Simulation summary

MgZnTeSe (R3m, no. 160) | r2SCAN+rVV10 | shear modulus 20 GPa | Young's modulus 53 GPa
Zr3Rh4Ga8 (Fm-3m), (111) surface | DFT (r2SCAN) | surface energy 1.53 J/m2
SrBi3Fe3TiO12 (P1, no. 1) | r2SCAN+U | bulk modulus 116 GPa
ordered MgTe0.5Se0.5 (R3m, no. 160) | HSE06+D3 | computed band gap 2.75 eV
YSc3O6 (Ia-3, no. 206), N_{i} center | DFT (r2SCAN) | binding energy of one added N atom -4.10 eV | volume that one added N atom takes up 7.3 Å³ | change of the cell's net moment with one N atom added 1 μB
4H-SiC (P63mc, no. 186), Ti_{Si} center | the study of a defect (r2SCAN, against HSE06's band edges) | defect's formation energy in mid-gap, under the growth that favours it 2.33 eV | defect's formation energy in mid-gap on its cheapest site, under the growth that favours it 2.33 eV
U2Pt2In (P4/mbm, no. 127) | DFT (r2SCAN) (remark: the magnetic order is undecided) | largest atomic moment 2.17 μB | magnetisation 0.00 T | size of the spin polarisation at Fermi level 0.00 % | lead of parallel spins over the best other order -12 meV per magnetic atom
Ti11B24As (R-3m, no. 166), compare: mixture | RPBE against the same mixture relaxed again | energy in RPBE above the mixture of its competing phases 125 meV per atom
Ba4Nb2WO12 (R3m, no. 160) | hybrid DFT (HSE06) | least vertical distance from the electrons' band to the next, near its edge, in HSE06, up to 5 eV 0.12 eV
Fe5CoGa6 (P2/m, no. 10) | DFT (r2SCAN) | energy of the cheapest swap of two unlike atoms -0.05 eV
Sr3OTe2 (Pnma, no. 62) | DFT (r2SCAN) | magnetic moment 0.00 μB/atom
In2O2(TeO3) (P21/c) | DFT (r2SCAN) | bulk modulus 76 GPa